lanthanum indium germanide La3In4Ge2 (C2/m, no. 12), (001) in-plane biaxial strain of -1.5%
functional: PET-OMAD-S (machine-learned potential)
atomic volume: 26 Å3/atom